DFT (r2SCAN) run on GeS2 (I-42d), calculated at 600 K finished: frequency at 50% cumulative lattice thermal conductivity = 51 1/cm, frequency at 90% cumulative lattice thermal conductivity = 129 1/cm
DFT (r2SCAN) run on NdB3O6 (C2/c), at 600 K finished: frequency at 50% cumulative lattice thermal conductivity = 111 1/cm, frequency at 90% cumulative lattice thermal conductivity = 808 1/cm
DFT (r2SCAN) run on CaMnSn (P4/nmm), at 300 K finished: frequency at 50% cumulative lattice thermal conductivity = 51 1/cm, frequency at 90% cumulative lattice thermal conductivity = 144 1/cm
r²SCAN+U run on α-Mn2GeO4, calculated at 600 K finished: frequency at 50% cumulative lattice thermal conductivity = 59 1/cm, frequency at 90% cumulative lattice thermal conductivity = 171 1/cm
r²SCAN+U+rVV10 run on MgNi3F8 (R-3m), calculated at 600 K finished: frequency at 50% cumulative lattice thermal conductivity = 91 1/cm, frequency at 90% cumulative lattice thermal conductivity = 209 1/cm
r²SCAN+U run on Ca2AlCrO5 (Ima2), calculated at 300 K finished: frequency at 50% cumulative lattice thermal conductivity = 83 1/cm, frequency at 90% cumulative lattice thermal conductivity = 358 1/cm
r²SCAN+rVV10 run on MnGe2Te4 (R-3m), calculated at 300 K finished: frequency at 50% cumulative lattice thermal conductivity = 52 1/cm, frequency at 90% cumulative lattice thermal conductivity = 78 1/cm
r²SCAN+rVV10 run on InSbSe4 (P2/m), calculated at 300 K finished: frequency at 50% cumulative lattice thermal conductivity = 45 1/cm, frequency at 90% cumulative lattice thermal conductivity = 99 1/cm
r²SCAN+U run on CuNiF4 (P21/c), calculated at 600 K finished: frequency at 50% cumulative lattice thermal conductivity = 79 1/cm, frequency at 90% cumulative lattice thermal conductivity = 209 1/cm
r²SCAN+U run on ZnMnFe4O8 (F-43m), at 600 K finished: frequency at 50% cumulative lattice thermal conductivity = 59 1/cm, frequency at 90% cumulative lattice thermal conductivity = 155 1/cm
DFT (r2SCAN) run on BaMg2S3 (Immm), calculated at 300 K finished: frequency at 50% cumulative lattice thermal conductivity = 64 1/cm, frequency at 90% cumulative lattice thermal conductivity = 244 1/cm
r²SCAN+U run on guyanaite (CrO(OH)) (Pmn21), calculated at 600 K finished: frequency at 50% cumulative lattice thermal conductivity = 141 1/cm, frequency at 90% cumulative lattice thermal conductivity = 249 1/cm